Computed values

Q: What does HSE06 give for Ga₄Se₃S [P6₃mc] (carriers: electrons)?
A: The smallest HSE06 direct gap between the first and second conduction bands near the band edge (up to 5 eV) is 0.00 eV.

Q: What does HSE06 give for Tl2SnSb2S6 [P-3]?
A: The smallest HSE06 direct gap between the first and second conduction bands near the band edge (up to 5 eV) is 1.26 eV and the heavier-carrier mean m* from HSE06 is 1.512 m_e.

Q: What does HSE06 give for TaMo₂O₆ [P4₂/mnm] (remark: without spin-orbit coupling)?
A: The smallest HSE06 direct gap between the first and second conduction bands near the band edge (up to 5 eV) is 0.62 eV.

Task: estimate the HSE06 result for TlSe-type TlInS₂.
Answer: smallest HSE06 direct gap between the first and second conduction bands near the band edge (up to 5 eV) 1.82 eV

Q: What does HSE06 give for Mg₂Ge₂As₃P [C2]?
A: The smallest HSE06 direct gap between the first and second conduction bands near the band edge (up to 5 eV) is 0.06 eV.

Task: estimate the HSE06 result for chalcopyrite MgSnAs₂.
Answer: smallest HSE06 direct gap between the first and second conduction bands near the band edge (up to 5 eV) 0.68 eV

Task: estimate the HSE06 result for KTlCl₄ [I4₁/a].
Answer: smallest HSE06 direct gap between the first and second conduction bands near the band edge (up to 5 eV) 0.79 eV

Q: What does HSE06 give for AlSb (carriers: electrons)?
A: The smallest HSE06 direct gap between the first and second conduction bands near the band edge (up to 5 eV) is 0.22 eV.